Calculated properties

crystal & system & functional & remark & NQCC C_Q for ¹⁷O [MHz] \\
\hline
InGaZnO$_4$ quenched into the amorphous state at 3 K ps⁻¹ & O atom (bonded to 1 Ga and 2 Zn; 3.26 Å from the defect) at an O vacancy (charge +2; the missing O was bonded to 2 In, 1 Ga and 1 Zn; nearest metals In at 2.4 Å, In at 2.5 Å, Zn at 2.5 Å, Ga at 2.9 Å and Ga at 3.4 Å) & HSE06 on r2SCAN geometries & such values missed their lab check; a learned potential made the glass & 5.31 \\